[optB86b-vdW on r²SCAN geometries] VN in P-6m2, vacancy-mediated iron diffusion, substituting for V, as a complex with a vacant V site (remark: not checked against measurements; activation energies built on it missed their lab check): barrier to migration parallel to the (001) plane = 2.32 eV, upper limit on the migration energy for diffusion in all three dimensions = 2.73 eV, highest transition-state energy among the impurity hops, referenced to the ground-state impurity–vacancy complex = 2.04 eV
[PBEsol on r²SCAN geometries] ZrSi2 in Cmcm, vacancy-mediated cobalt diffusion, Si-site substitution with a V_Si partner, c < a < b setting (remark: not checked against measurements; activation energies built on it missed their lab check): migration energy along [001] = 2.13 eV, upper limit of the migration energy within the (010) plane = 2.32 eV, upper limit on the migration energy for diffusion in all three dimensions = 2.48 eV, highest transition-state energy among the impurity hops, referenced to the ground-state impurity–vacancy complex = 2.13 eV
[optB86b-vdW on r²SCAN geometries] TiC in Fm-3m, interstitial beryllium diffusion (remark: not checked against measurements): migration barrier in all three dimensions = 2.00 eV, transition-state solution energy of Be, highest saddle, vs. elemental bulk Be = 4.33 eV
[RPBE] bcc Ta, migration of the Zr(Ta)–V(Ta) pair, path: the lowest for long-range travel: diffusion barrier = 0.77 eV
[r2SCAN meta-GGA] diffusion of the pair of substitutional Ti and a vacancy on Si sites along the (114)[1-10] symmetric tilt grain boundary in C11b WSi2 (remark: not checked against measurements): migration barrier along [1-10] = 2.42 eV, migration barrier along [22-1] = 4.46 eV, excess migration barrier over bulk for the easiest direction = 1.17 eV, migration barrier in the easiest direction minus the bulk's, plus the segregation energy = -1.74 eV
[DFT (PBEsol)] zinc-blende InP in F-43m, Sb migration by the interstitial mechanism, path: the lowest for long-range travel, charge +3: diffusion barrier = 0.91 eV
[r2SCAN meta-GGA] RuAl in Pm-3m, W migration by the vacancy mechanism, starting from W on Ru's site and a vacancy of Ru, whose lowest pair has W moved to Al's site (remark: not checked against measurements; an upper bound; activation energies built on it missed their lab check): migration barrier in all three dimensions = 2.66 eV, highest transition-state energy among the impurity hops, referenced to the ground-state impurity–vacancy complex = 2.46 eV
[RPBE on r²SCAN geometries] MoN in Pnma, vacancy-mediated yttrium diffusion, replacing molybdenum, paired with a molybdenum vacancy, with b < c < a (remark: not checked against measurements; the perfect host can distort, which makes this less sure; a structure wasn't relaxed in its final electronic state; activation energies built on it missed their lab check): migration energy along [010] = 3.22 eV, upper limit of the migration energy within the (100) plane = 3.34 eV, upper limit on the migration energy for diffusion in all three dimensions = 3.56 eV, highest transition-state energy among the impurity hops, referenced to the ground-state impurity–vacancy complex = 0.89 eV